Hf2Ta3WC6 (Cm) by optB88-vdW => N(E) within ~0.4 eV of EF 0.320 states/eV per atom
AuSbAsCl (P3m1), at 4 GPa by LDA => N(E) within ~0.4 eV of EF 0.420 states/eV per atom
HfNbTi2O8 (Pmmm), -3.6% biaxial strain in the (001) plane, other dimensions held by optB88-vdW => N(E) within ~0.4 eV of EF 0.354 states/eV per atom
ordered SnS0.75Se1.25 (P3m1), on the lattice of Mo4S3Se5 by r²SCAN => N(E) within ~0.4 eV of EF 0.557 states/eV per atom